Crystal, Space group, System, Functional, Remark, Result
Cs1 O1 Tl1, C2/m, -, r²SCAN+rVV10, -, total magnetic moment per atom 0.00 μB per atom
In3 La7 N3 Sr2, Cmmm, "(010) surface, different surface termination", DFT-PBE, -, surface energy σ 0.76 J m-2
AcNiGe2, Pmmn, "(100) surface, no spin", DFT-r2SCAN, -, E_vac − EF 3.51 eV
As1 Ni1 Si3, P-3m1, -, DFT-r2SCAN, -, ΔEf -0.21 eV per atom
Bi1 Mo1 Na1 O6, R3, -, r²SCAN+U, -, volume 13.1 Å^3/atom
CAN-type SiO2 with 2 CF2 bridges, -, -, r²SCAN-D4, -, Eb(H2O) 30.9 kJ mol⁻¹; calculated density 1.96 g/cm^3
B1 Ir1 Li1, Fddd, (101) surface, DFT-PBE, -, surface energy σ 1.69 J m-2
TiGe2N4, P-3m1, -, r²SCAN+rVV10, -, computed energy band gap 1.09 eV
Al3 C3 Ho1, P63/mmc, -, DFT-r2SCAN, -, ΔEf -0.46 eV per atom
Ba2 Mo3 P4 Re1, P42/mcm, -, DFT-PBE, -, ΔEf -0.63 eV per atom
Na1 Nb3 O3, Pm-3m, -, DFT-r2SCAN, -, total magnetic moment per atom 0.00 μB per atom
Au1 Ba1 Si1, Immm, -, DFT-r2SCAN, -, total magnetic moment per atom 0.00 μB per atom
MgSnO3, R3c, "(11-20) surface, against: InP", r²SCAN+rVV10, -, IP from the functional used for the slab 8.33 eV; electron affinity (EA) from the exchange-correlation functional used for the slab 5.12 eV
Ca1 Cu1 Sb1, P63/mmc, (10-13) surface, DFT-PBE, -, surface energy σ 0.78 J m-2
KAuH2, R-3m, -, DFT-HSE06, -, computed energy band gap 3.98 eV
Ac2 O2 Te1, I4/mmm, (001) surface, r²SCAN+rVV10, may be polar, surface energy σ 1.70 J m-2
"MoSe2, doped with 10^20.7 cm⁻³ Nb, grown at 1100 °C with anion share 0.6", -, -, HSE06 with charged-cell correction, -, acceptor depth 0.151 eV
Be1 Te2 Zn1, Pna21, -, DFT-HSE06, -, ΔEf -0.55 eV per atom
ordered ReTe0.5Se1.5, P-1, -, DFT-HSE06, -, computed energy band gap 1.38 eV
Ba2Ni2Ga3Ge, Cm, -, DFT-r2SCAN, -, calculated density 6.41 g/cm^3; decomposition energy (negative if stable) 52 meV/atom; cohesion energy 3.71 eV per atom; DOS at the Fermi level 0.50 per eV per atom
"defect complex formed in monoclinic HfO2 by adding 1 F and 2 H and removing 1 O (+1 charge state, configuration 465821)", -, -, DFT-r2SCAN, -, total energy change from the initial state -1.38 eV
K1 Se4 Si1 Y1, P21, -, DFT-HSE06, -, computed direct gap Eg^dir 3.18 eV
In1 Ni2 Tm1, Pmma, -, DFT-r2SCAN, -, ΔEf -0.49 eV per atom
Cl4 Cs3 I1 Mg1, I4/mcm, -, r²SCAN+rVV10, -, calculated density 3.42 g/cm^3; decomposition energy (negative if stable) 44 meV/atom; cohesion energy 3.39 eV per atom
Br1 Eu2 Ir2, P-6m2, -, DFT-r2SCAN, the magnetic order is undecided, largest atomic magnetic moment 6.79 Bohr magnetons; net magnetization 1.12 T; magnitude of the spin polarisation P at the Fermi energy 82 %
La1 Li3 P2, P-3m1, -, DFT-r2SCAN, -, volume 17.9 Å^3/atom
Cs1 Ge1 Pt1 Rb1, P3m1, (11-20) surface, r²SCAN+rVV10, -, E_vac − EF 2.19 eV
F1 N1 Zr1, Fmmm, -, r²SCAN+rVV10, -, total magnetic moment per atom 0.00 μB per atom
Hf2 Mo1 Pd1, Fm-3m, (110) surface, r²SCAN+rVV10, -, E_vac − EF 4.39 eV
Cs4ZnO3, Aea2, -, DFT-r2SCAN, -, volume 29.5 Å^3/atom
"Os/Re/Ru(0001), 200 °C, 100 Pa", -, -, VASP (RPBE), counted from water less hydrogen, O adsorbate energy -0.03 eV
Hg1 Pd4, I4/m, -, DFT-r2SCAN, the magnetic order is undecided, total magnetic moment per atom 0.08 μB per atom